r2SCAN+rVV10 run on (101) face of α-cristobalite (SiO2) bearing 4.9 single silanols (≡Si–OH) per square nanometre, reaction O-SiH2(NEt2)* + H2O2 → O-SiH2(OOH)* + HNEt2 (co-reactant's ligand exchange; following O-H* + SiH2(NEt2)2 → O-SiH2(NEt2)* + HNEt2; the grafted Si is bonded to one O of the surface), lateral cell size 1.63 nm² finished: ΔZPE of adsorption prior to reaction = 0.08 eV
r2SCAN+rVV10 run on bare anatase TiO2(001), etch step *TiCl3 + HCl(g) → *TiCl3-Cl + H (on 1 Cl) (HCl splitting its H-Cl bond; once the site has reacted with 3 HCl), 1.28 nm² cell (remark: the surface is metastable, as it has a lower form) finished: ΔZPE_ads (before reaction) = 0.07 eV
r2SCAN+rVV10 run on amorphous Si2N2O terminated with 1.7 NH2, 3.4 OH and 3.4 NH groups per nm², etch step (*N)(*O)2Si(NH2) + HF(g) → (*O)2SiF(NH2) + *NH (HF breaking the Si-N back bond, with a neighbouring group of the surface as the proton's relay), Si site with initial bond lengths Si-O 1.63, 1.64 Å and Si-N 1.71, 1.72 Å, breaking the 1.72 Å bond, 1.18 nm² cell (remark: one patch of a glass that a learned potential made; one site of one small amorphous model; the surface is metastable, as it has a lower form) finished: zero-point vibrational energy (ZPVE) correction to the pre-reaction adsorption energy = 0.09 eV
r2SCAN+rVV10 run on H-terminated Si(100)-(2×1) with one H per dimer atom, reaction Si-H* + Pt(acac)2 → Si-Pt(acac)* + Hacac (ligand exchange on a hydrogen-ended surface), lateral cell size 1.18 nm² finished: ΔZPE of adsorption prior to reaction = 0.00 eV, zero-point contribution to the reaction energy, with reactants and products each at infinite separation = 0.04 eV